* α-cristobalite SiO2(101) with 4.9 single silanols per nm², band of the O-H stretch of weakly hydrogen-bonded OH bonded to Si (the 2nd highest in wavenumber of 3 such; 2 modes per cell) at the reacting site after the step O-H* + HfCp2Cl2 → O-Hf(C5H5)2Cl* + HCl, 1.6 nm² cell: rev-vdW-DF2 (remark: such values missed their lab check in r2SCAN+rVV10; the product may have lower forms) intensity-weighted average harmonic wavenumber 3588 cm^-1
* amorphous InGaZnO<sub>4</sub> slab bearing 6.9 OH per square nanometer of surface, band of the torsion of OH bonded to Ga (one mode per cell) at the reacting site after the step O-H* + AlMe3 → O-AlMe2* + CH4, in-plane cell area of 1.2 nm²: PBEsol (remark: such values missed their lab check in r2SCAN+rVV10; one small patch, and a learned potential made the glass; the product may have lower forms) harmonic normal-mode frequency 426 cm^-1
* zinc-blende GaAs (space group F-43m, cubic), N–Si defect pair (NAs–SiGa), charge -1, Cs symmetry, local vibrational mode: the 3rd highest of 5: RPBE at r2SCAN's lattice harmonic frequency calculated in the 64-atom host supercell with one k-point 326 cm^-1
* baddeleyite-type HfO<sub>2</sub>, N–Sn defect pair (NO–SnHf), charge +2, at a 3-fold site of O, C1 symmetry, local vibrational mode: the only one, mainly a stretch of O-N: r²SCAN (remark: its lab check passed, but had no case like this) mode frequency (harmonic) 973 cm^-1, harmonic frequency ω with nitrogen-15 substituted for the defect's nitrogen-14 atom 955 cm^-1, ω<sub>harm</sub> (¹⁶O→¹⁸O, one O at 1.40 Å from defect N) 949 cm^-1
* Si<sub>0.5</sub>Ge<sub>0.5</sub>(100) in which the dimer Si carries OH and the dimer Ge carries H, alternating sides along the row, gain peak (mostly the O-H stretch of hydrogen-bonded OH bonded to Si; the higher in wavenumber of 2 such) in the infrared difference spectrum (after less before, reacting groups only, field normal to the surface, 20 cm-1 line width) of the step O-H* + MoO2Cl2 → O-MoO2Cl* + HCl, in-plane cell area of 1.2 nm²: r2SCAN+rVV10 (remark: one random arrangement of the alloy; the product may have lower forms) harmonic normal-mode frequency 3698 cm^-1
* Ir(111) with fcc-site O at one-quarter-monolayer coverage in a (2×2) arrangement, band of the C-H stretch of CH bonded to two C and Ru (the higher in wavenumber of 2 such; 8 modes per cell) at the reacting site after the step RuCp2 → C10H9Ru* + H* (RuCp2 dissociates at a C-H bond of a ring), in-plane cell area of 1.0 nm²: r2SCAN+rVV10 (remark: such values missed their lab check in r2SCAN+rVV10; the product may have lower forms) intensity-weighted average harmonic wavenumber 3228 cm^-1, anharmonic frequency (Morse estimate) 3095 cm^-1, ω<sub>harm</sub> (D in place of H) 2397 cm^-1
* wurtzite AlN (space group P63mc), Be on Al's site next to Be on Al's site, charge -1, Cs symmetry, local vibrational mode: the only one, in a phonon gap: r²SCAN (remark: its lab check passed, but had no case like this) mode frequency (harmonic) 592 cm^-1
* hydroxylated (0001) surface of α-Al<sub>2</sub>O<sub>3</sub> at a bridging OH coverage of 15.3 nm⁻², gain peak (mostly the O-H stretch of hydrogen-bonded OH bonded to two Al and Ru) in the infrared difference spectrum (after less before, reacting groups only, field normal to the surface, 20 cm-1 line width) of the step Ru(dmbd)(CO)3 → Ru(dmbd)(CO)2* + CO (dmbd = 2,3-dimethylbutadiene), in-plane cell area of 1.4 nm²: r2SCAN+rVV10 (remark: such values missed their lab check in r2SCAN+rVV10; the product may have lower forms) harmonic normal-mode frequency 3452 cm^-1
* TiN(111) with 1 ML O in the next-layer N positions and H on one third of the O, band of the antisymmetric Ti-O stretch of OH bonded to three Ti (8 modes per cell), in-plane cell area of 0.9 nm²: rev-vdW-DF2 (remark: such values missed their lab check in r2SCAN+rVV10; an idealized termination) intensity-weighted average harmonic wavenumber 346 cm^-1
* hydrogen-terminated silicon (100)-(2×1) with one hydrogen atom at each end of every dimer, band of the bend of SiH bonded to three Si (8 modes per cell) at the reacting site after the step Si-H* + Ru(EtCp)(dmpd) → Si-Ru(EtCp)* + Hdmpd (dmpd = 2,4-dimethylpentadienyl), in-plane cell area of 1.2 nm²: PBEsol (remark: the product may have lower forms) intensity-weighted average harmonic wavenumber 587 cm^-1
* clean Rh(111) surface, band of the antisymmetric deformation of CH3 bonded to N (the lower in wavenumber of 2 such; 2 modes per cell) at the reacting site after the step SiMe3(NMe2) → SiMe3* + NMe2*, in-plane cell area of 1.0 nm²: rev-vdW-DF2 (remark: such values missed their lab check in r2SCAN+rVV10; the product may have lower forms) intensity-weighted average harmonic wavenumber 1354 cm^-1
* wurtzite GaN (space group P6<sub>3</sub>mc, hexagonal), Mn–N defect pair (Mn<sub>Ga</sub>–N<sub>i</sub>), charge -1, Cs symmetry, local vibrational mode: the highest of 3, mainly a stretch of N-N: HSE06 at r2SCAN's lattice mode frequency (harmonic) 1182 cm^-1